Simulation summary

formula & case & theory & remark & core-level C 1s binding-energy shift (relative to C bonded to H, 2 C and Zr in gaseous ZrCp(NMe2)3, after adding the adsorbate-free surface's work function) [eV] \\
\hline
distorted, bare (100) slab of cubic TaN & C atom (bonded to H, 2 C and Zr; one of 5 alike) of intact adsorbed ZrCp(NMe2)3, adsorbate coverage of 0.65 per nm² & RPBE ΔSCF on r2SCAN+rVV10 geometries & not checked against measurements; the thin slab distorts; the surface is metastable, as it has a lower form; the slab is probably too thin, so it may be 0.4 eV off; the hole is probably overscreened in this small cell; a charge-transfer final state, so the main line may lie higher & -1.27 \\